First-principles data

Task: estimate the r2SCAN result for stannite copper zinc silicon sulfide (I-42m).
Answer: maximum phonon wavenumber 530 cm-1, maximum ω_LO(Γ) 528 cm-1, average phonon frequency ⟨ω⟩ 239 cm-1, Θ_D from the first moment of the phonon DOS 458 K, largest phonon DOS gap 93 cm-1 and zero-point energy 44.4 meV per atom